Crystal  Space group  System  Functional  Remark  Result
CH3CCH adsorbed on an aluminum-terminated γ-TiAl(110) slab  -  -  detailed balance with unit sticking on r²SCAN+rVV10//rev-vdW-DF2  the same calculation in rev-vdW-DF2 missed its lab check on binding energies; the slab's lower magnetic state isn't used  desorption rate constant at 200 °C, log10(k/s⁻¹) -10.1; desorption rate constant at 300 °C, log10(k/s⁻¹) -5.3; desorption rate constant at 400 °C, log10(k/s⁻¹) -2.0
hexagonal gallium nitride  -  N vacancy defect neighboring a Ga vacancy defect, net spin 2 μB at charge +2 and 1 μB at charge +1  HISS  such values missed their lab check  classical (Franck-Condon) emission energy for radiative electron capture at charge +2 2.08 eV; vertical excitation energy from the defect level to the CBM, initial charge state +1 3.53 eV; vertical optical emission energy, defect to valence band, charge +1 before capture 0.53 eV; optical ionization energy (vertical) for hole detrapping from charge +2 1.98 eV
beta-zirconium monosilicide  -  -  r2SCAN meta-GGA  not checked against measurements  aa component of the squared intraband plasma frequency, (ħω_p,aa)² 11.5 eV²; b-axis Drude plasma energy squared 12.8 eV²; square of the intraband plasma energy along the c axis 16.0 eV²
gas-phase reaction Rh(acnac)3 + H2 → RhH(acnac)2 + Hacnac  -  acnac: 4-methylamino-3-penten-2-onato  PBE0-D3(BJ)  not checked against measurements  reaction enthalpy at 298 K 50.2 kJ/mol; reaction entropy at a temperature of 298 K and a pressure of 1 bar 116 J/(mol K)
N(CH3)2(a) → CH3NCH2(a) + H(a) on the Si-terminated (110) face of Mo3Si  -  -  harmonic transition-state theory on RPBE//rev-vdW-DF2  -  200 °C forward rate constant, log10(k/s⁻¹) 2.8; 300 °C forward rate constant, log10(k/s⁻¹) 4.5; 400 °C forward rate constant, log10(k/s⁻¹) 5.8; log10 of the backward rate constant in site⁻¹ s⁻¹ at 300 °C and unit coverages 9.0
bond scission of adsorbed SiHCH3 that gives CH3* and SiH* on the Si-terminated (10-12) surface of NbSi2  -  -  harmonic transition-state theory on RPBE//rev-vdW-DF2  -  200 °C forward rate constant, log10(k/s⁻¹) 0.4; 300 °C forward rate constant, log10(k/s⁻¹) 2.6; 400 °C forward rate constant, log10(k/s⁻¹) 4.1; log10 of the backward rate constant in site⁻¹ s⁻¹ at 300 °C and unit coverages 2.8
Mo(110) (clean surface)  -  MoO2Br2 adsorbed, 1.12 nm² cell, gas at 10 Pa  transition-state theory on optB88-vdW//r²SCAN+rVV10  not checked against measurements; the adsorbed molecule has a nearly broken bond  log10 of the equilibrium fractional coverage of the molecular (non-dissociated) precursor state at 250 °C, ignoring its reactions 0.0
reaction Ru(dmbd)(CO)3* + O* → Ru(dmbd)(CO)2* + CO2* on Ru(0001) precovered with 5.0 O per nm²  -  1.59 nm² cell, dmbd: 2,3-dimethylbutadiene  r²SCAN+rVV10//rev-vdW-DF2  the same calculation in rev-vdW-DF2 missed its lab check on clean surfaces' barriers; only an estimate, as no saddle converged; the clean surface's cell may differ in width; the clean surface's value is doubtful  transition-state energy relative to that on the clean surface, both referenced to the gas phase 1.50 eV
gaseous In(tBu)3  -  name: tris(tert-butyl)indium  binary-encounter-Bethe (BEB) theory on Hartree-Fock orbitals with an ωB97M-V threshold  not checked against measurements  8 eV total electron ionisation (EI) cross-section 0.198 Å²; 10 eV total electron ionisation (EI) cross-section 1.19 Å²; 12 eV total electron ionisation (EI) cross-section 2.11 Å²; 15 eV total electron ionisation (EI) cross-section 5.04 Å²; 20 eV total electron ionisation (EI) cross-section 12.9 Å²; 30 eV total electron ionisation (EI) cross-section 24.6 Å²
bare Cu(111) slab  -  N atom (in C4H13AlN; bonded to 3 C and Al) of reacted AlH3(NEtMe2) (split into C4H13AlN (on Cu) and H (on Cu)), coverage 1.14 per nm²  r²SCAN on r²SCAN+rVV10 geometries  other products may be lower; the hole is probably overscreened in this small cell  net Bader charge of the core-ionized nitrogen atom, core-hole charge included -1.20 e; change in adsorbate Bader electron population from the ground state to the core-hole state (overestimates electron transfer) 0.59
low quartz (silica)  -  Fe-for-Si substitution, charge -2, spin 2, about C2 symmetry, nucleus: Fe with 4 O at 1.95 Å, part of the defect and with the most spin  r²SCAN on HSE06 geometries  transition-metal guests' couplings missed their lab check; the orbital term is left out, and may be large  isotropic ⁵⁷Fe hyperfine coupling constant A_iso -16.6 MHz; axial component T of the ⁵⁷Fe hyperfine tensor (A∥ = a_iso + 2T) 5.60 MHz
amorphous Al2O3 with 7.2 OH per nm²  -  Si atom (bonded to 4 I, and to O of the surface) of intact adsorbed SiI4, coverage 0.90 per nm²  PBEsol ΔSCF on r²SCAN+rVV10 geometries  its lab check passed, but had no case like this; one small patch, and a learned potential made the glass; the surface is metastable, as it has a lower form; at best metastable, as a reacted form is lower  Si 2p3/2 XPS binding energy referred to the vacuum level of the surface before adsorption and calibrated to a single measured peak 106.96 eV
Ba-substituted perovskite SrTiO3 (1 Ba on Sr sites per 4 formula units)  -  (001) film clamped to the lattice of LaNiO3, space group Cmm2, pseudocubic axes a ≤ b  DFT-LDA  not checked against measurements; for one orientation of the dopants; omits the quantum motion that keeps real SrTiO3 non-polar; includes local shifts around the defects  site-averaged Ti polar displacement δ_a 0.000 Å; polar displacement parallel to b averaged over titanium sites 0.000 Å; c component of the average Ti polar displacement 0.154 Å
amorphous HfO2 with 6.7 OH per nm², carrying the product of MoOCl4 → MoOCl3* + Cl*  -  reaction MoOCl3* + H2 → MoHOCl2* + HCl, 1.19 nm² cell  HSE06-D3(BJ)//r²SCAN+rVV10  not checked against measurements; a lower path may exist; one patch of a glass that a learned potential made; the precursor's own reaction is doubtful; the reference surface relaxed to a lower form  activation barrier relative to the adsorbed state 1.21 eV; energy of the transition state with respect to the separated reactants 1.17 eV
amorphous InGaZnO4  -  Ga atom (bonded to 4 O; 3.77 Å from the defect) at an O vacancy holding one H (charge -1; as H on metal; the missing O was bonded to 3 In and 1 Zn; nearest metals Zn at 1.6 Å, In at 1.9 Å, In at 2.4 Å, In at 2.4 Å and Ga at 3.5 Å)  HSE06 on r²SCAN geometries  such values missed their lab check; a learned potential made the glass; metals trap two of the electrons, and in HSE06 such forms are almost never as stable as charge +1  nuclear quadrupole coupling constant C_Q of ⁷¹Ga 10.6 MHz
3C-silicon carbide  F-43m  Ir-for-Si substitution  DD-RSH-CAM  a charge may not be stable  minimum stable charge state -1 e
gaseous HfF3Cl⁺  -  doublet, cation of: chlorotrifluorohafnium  ωB97X-D3(BJ)  -  energy of zero-point vibrations 0.182 eV; min. harmonic vib. freq. 53 cm-1; highest harmonic vibrational frequency 726 cm-1
NiAl (nickel monoaluminide)  Pm-3m  suspended (111)-oriented film, 0.41 nm in thickness,, 5 atomic layers, both faces Al-terminated, 300 K, current along [1-21]  RPBE on rescaled r²SCAN geometries  not checked against measurements  ballistic conductance per unit width G/W 4.82 G₀/nm; G_ballistic/A 0.887 ×10¹⁵ S/m²; ballistic conductance per unit area normalised by its bulk value 0.875; σ/σ_bulk (same constant τ) 0.926
Si0.5Ge0.5(100)-(2×1), with one H on each dimer atom  -  etch step (*Ge)Si(OH)3 + H2O(g) → *GeH + Si(OH)4(g) (H2O breaking the last Si-Ge back bond; once the site has reacted with 2 H2O), at the Si that starts bonded to O at 1.63, O at 1.64, O at 1.64 and Ge at 2.39 Å, whose 2.39 Å bond breaks, 1.22 nm² cell  r²SCAN+rVV10  one random arrangement of the alloy; so low a frequency is only rough  lower-bound value of the transition structure's imaginary frequency 49 cm-1
β-silicon nitride  P63/m  Cr-for-Si substitution, charge -2, spin 2, about Cs symmetry, nucleus: N with 2 Si at 1.66 Å and 1 Cr at 1.96 Å, 1.96 Å from the atom with the most spin  HSE06 hybrid DFT  the sign means little, as η is near 1  C_Q(¹⁴N) -1.42 MHz; electric field gradient asymmetry parameter 0.97
gas-phase dissociative ionization e⁻ + InMe(nPr) → InMe + nPr⁺ (rearranged) + 2 e⁻  -  -  PBE0-D3(BJ)//ωB97X-D3(BJ)  not checked against measurements  thermochemical threshold E_th(0 K) 8.12 eV
amorphous In-Ga-Zn-O (In:Ga:Zn = 5:1:3)  -  O atom (neighbours Zn at 1.98 Å (which has 6 O), In at 2.07 Å (6 O), In at 2.11 Å (6 O)), defect-free, quenched sample 1, 1 eV broadening, energy scale calibrated to ZnO's measured peak  r²SCAN with half a core hole  such values missed their lab check; a learned potential made the glass  position of the 5th of 5 absorption peaks at the O K edge 541.3 eV
reaction Co(acac)3* → Co(acac)2* + acac* on Co/Si-terminated CoSi(100)  -  acac: acetylacetonate  harmonic transition-state theory on optB88-vdW//rev-vdW-DF2  the same calculation in rev-vdW-DF2 missed its lab check on barriers; no saddle, and the path may rise further  200 °C forward rate constant, log10(k/s⁻¹) 5.0; 300 °C forward rate constant, log10(k/s⁻¹) 6.6; 400 °C forward rate constant, log10(k/s⁻¹) 7.6; log10 of the backward rate constant in site⁻¹ s⁻¹ at 300 °C and unit coverages -8.0; log10 of the reactive uptake coefficient per gas-surface collision at T = 300 °C 0.0
CH-for-S substitution in a free-standing octahedral (1T) HfS2 monolayer  -  -  HSE06 hybrid DFT  -  charge state with the lowest formation energy at midgap E_F -1 e; highest accessible stable charge state q 1 e; lowest stable charge state -1 e
gas-phase oxidative addition Ru(C2H5)Cp(CO) + CH3CH2I → Ru(C2H5)2CpI(CO)  -  -  transition-state theory with Eckart tunneling on ωB97M-V//ωB97X-D3(BJ)  this method missed its lab check on rates; may be far slower at low pressure; backside and radical paths weren't searched  log₁₀[k_∞(100 °C)/(cm³ molec⁻¹ s⁻¹)] -31.0; log₁₀[k_∞(200 °C)/(cm³ molec⁻¹ s⁻¹)] -27.7; log₁₀[k_∞(300 °C)/(cm³ molec⁻¹ s⁻¹)] -25.5; log₁₀[k_∞(400 °C)/(cm³ molec⁻¹ s⁻¹)] -24.0
Ga interstitial in a-In2O3  -  charge +3, mean over cells  HSE06 on r²SCAN geometries  not checked against measurements; a learned potential made the glass  migration energy barrier to a distance of 10 Å, referenced to the lowest site 2.42 eV
amorphous In2O3  -  O atom (bonded to 4 In; 3.44 Å from the defect) at an O vacancy (charge 0; the missing O was bonded to 4 In; nearest metals In at 1.6 Å, In at 1.8 Å, In at 2.2 Å, In at 2.5 Å and In at 3.6 Å)  r2SCAN meta-GGA  not checked against measurements; a learned potential made the glass; with the core hole its sign may differ  initial-state contribution to the O 1s binding energy shift from the average over O atoms in the defect-free film 0.30 eV; change in the atom's initial-state O 1s binding energy on introducing the defect -0.01 eV
wurtzite AlN doped with 16.7% B on the cation sites, with the dopants aligned in continuous columns along the c axis  -  stress-free, Al40B8N48 cell  r2SCAN meta-GGA  not checked against measurements  cell parameter a 3.025 Å; lattice constant c 4.827 Å
silicon-I  -  interstitial Nb atom, charge +2, spin 3/2, about Td symmetry, nucleus: Si with 4 Si at 2.34 to 2.44 Å and 1 Nb at 2.49 Å, 2.49 Å from the atom with the most spin, mean of 4 alike  HSE06 hybrid DFT  sensitive to the k-mesh; the isotropic part lacks core polarization  isotropic HFCC of ²⁹Si 14.2 MHz; ²⁹Si anisotropic hyperfine parameter b (with A∥ = a + 2b) 0.20 MHz
16-formula-unit anatase TiO2 cell containing 1 substitutional N_O and 1 interstitial H_i  -  lowest arrangement found, stress-free, space group Pm, the ideal anatase cell's axes a ≤ b  DFT (PBEsol)  not checked against measurements  lattice parameter along the a axis 3.768 Å; b lattice parameter 3.778 Å; lattice parameter c 9.565 Å; volume per formula unit 34.04 Å^3; largest absolute difference between a cell angle and 90° 0.3 °
a free-standing (101) film of 4 cation layers cut from anatase (I41/amd) TiO2  -  2×1 cell, with 2 HF taken up on each face per 39 Å² cell  r²SCAN+rVV10  not checked against measurements  average bond length d of surface F atoms with 1 cation neighbor 1.79 Å; Bader charge averaged over surface F atoms with 1 cation–F bond -0.64 e; mean bond length of surface oxygen with 3 cation neighbours 1.95 Å; mean net Bader charge of surface O coordinated to 3 metal atoms -1.18 e; avg. M–OH bond length (surface OH, bound to 2 cations) 2.00 Å; average Bader charge on surface OH groups coordinated to 2 metal atoms -0.60 e
gas-phase reaction [InMe]2 → 2 InMe  -  -  ωB97M(2)//PBE0-D3(BJ)  -  heat of dissociation at 298 K 26.4 kJ/mol